[DFT (PBEsol)] hydroxylated α-cristobalite SiO2(101) (single silanols, 4.9 OH/nm²), band of the umbrella of CH3 bonded to O (one mode per cell) at the reacting site after the step O-H* + SiMe3(OMe) → O-SiMe2(OMe)* + CH4, A_cell = 1.6 nm² (remark: not checked against measurements; the product may have lower forms): surface-normal component of the infrared intensity per cell = 0.6 km/mol
[r2SCAN+rVV10] amorphous InGaZnO4 slab bearing 6.9 OH per square nanometer of surface, band of the antisymmetric W-F stretch of F bonded to W (the higher in wavenumber of 2 such; 2 modes per cell) at the reacting site after the step O-WF5* + H2O → O-WF4(OH)* + HF (earlier: WF6 binds at O-H and loses F as HF), A_cell = 1.2 nm² (remark: not checked against measurements; one small patch, and a learned potential made the glass; the product may have lower forms; less sure, as it couples to atoms that were held): surface-normal component of the infrared intensity per cell = 19 km/mol
[DFT (PBEsol)] clean Si(001)-(2×1) surface, band of the wag of GeH2 bonded to Ge (mixed with the rock of GeH2 bonded to Ge; the lower in wavenumber of 2 such; one mode per cell) at the reacting site after the step Ge2H6(g) → Ge2H5* + H* (at the two atoms of one dimer (bare Si and bare Ge)), A_cell = 2.4 nm² (remark: not checked against measurements; the product may have lower forms): surface-normal component of the infrared intensity per cell = 12 km/mol